{"formula": "P42/mnm GeO2(100) on Pnma GeS(100)", "xc": "r2SCAN+rVV10 with HSE06 band edges", "valence band offset Ev(GeO2) − Ev(GeS) [eV]": -3.66, "conduction band offset Ec(GeO2) − Ec(GeS) [eV]": -1.60}
{"formula": "trigonal SiO2(10-10)/AlF3(0001) heterointerface, lattice match 3", "xc": "r2SCAN+rVV10 with HSE06 band edges", "valence band offset Ev(SiO2) − Ev(AlF3) [eV]": 2.27, "conduction band offset Ec(SiO2) − Ec(AlF3) [eV]": -0.608}
{"formula": "ferroelectric orthorhombic ZrO2(100)/4H SiC(11-20) heterointerface", "xc": "r2SCAN+rVV10 with HSE06 band edges", "valence band offset Ev(ZrO2) − Ev(SiC) [eV]": -2.91, "conduction band offset Ec(ZrO2) − Ec(SiC) [eV]": -0.556}
{"formula": "SrSe(100)/Ca4P2O(001) heterointerface, lattice match 2", "xc": "r2SCAN+rVV10 with HSE06 band edges", "valence band offset Ev(SrSe) − Ev(Ca4P2O) [eV]": -1.10, "conduction band offset Ec(SrSe) − Ec(Ca4P2O) [eV]": -0.195}
{"formula": "PrNbO4(110)/BaO2(001) heterointerface", "xc": "r2SCAN+rVV10 with HSE06 band edges", "remark": "4f levels left out", "valence band offset Ev(PrNbO4) − Ev(BaO2) [eV]": -0.864, "conduction band offset Ec(PrNbO4) − Ec(BaO2) [eV]": 0.518}
{"formula": "cubic CdSe(110)/BaPdS2(110) heterointerface", "xc": "r2SCAN+rVV10 with HSE06 band edges", "valence band offset Ev(CdSe) − Ev(BaPdS2) [eV]": -0.184, "conduction band offset Ec(CdSe) − Ec(BaPdS2) [eV]": 0.00370}
{"formula": "ZnF2(110)/AgAlTe2(101) heterointerface", "xc": "r2SCAN+rVV10 with HSE06 band edges", "valence band offset Ev(ZnF2) − Ev(AgAlTe2) [eV]": -5.06, "conduction band offset Ec(ZnF2) − Ec(AgAlTe2) [eV]": -0.866}
{"formula": "Si(110)/Bi4Ge3O12(110) heterointerface", "xc": "r2SCAN+rVV10 with HSE06 band edges", "valence band offset Ev(Si) − Ev(Bi4Ge3O12) [eV]": 3.06, "conduction band offset Ec(Si) − Ec(Bi4Ge3O12) [eV]": -0.403}
{"formula": "ScNbO4(11-1)/AgCu2PS4(010) heterointerface", "xc": "r2SCAN+rVV10 with HSE06 band edges", "valence band offset Ev(ScNbO4) − Ev(AgCu2PS4) [eV]": -2.68, "conduction band offset Ec(ScNbO4) − Ec(AgCu2PS4) [eV]": -0.0386}
{"formula": "MgBe2N2(10-11)/AgAlTe2(101) heterointerface", "xc": "r2SCAN+rVV10 with HSE06 band edges", "valence band offset Ev(MgBe2N2) − Ev(AgAlTe2) [eV]": -0.687, "conduction band offset Ec(MgBe2N2) − Ec(AgAlTe2) [eV]": 2.78}
{"formula": "hexagonal GaN(11-20)/ZnGeN2(010) heterointerface, lattice match 2", "xc": "r2SCAN+rVV10 with HSE06 band edges", "valence band offset Ev(GaN) − Ev(ZnGeN2) [eV]": 0.162, "conduction band offset Ec(GaN) − Ec(ZnGeN2) [eV]": 0.0966, "expt.": "the interface of GaN with ZnGeN2: valence band offset 1.55 eV (ZnGeN2's edge is the higher, film, average of Zn 3d and Ge 3d results, XPS)"}
{"formula": "SrO(100)/TaON(100) heterointerface", "xc": "r2SCAN+rVV10 with HSE06 band edges", "valence band offset Ev(SrO) − Ev(TaON) [eV]": 1.42, "conduction band offset Ec(SrO) − Ec(TaON) [eV]": 3.11}